Calculated properties

Within LDA, Li2NbO6Ta (space group R3, rhombohedral) is found to have a formation energy referenced to the R3c phases of LiNbO3 and LiTaO3 of 1.349 meV/atom.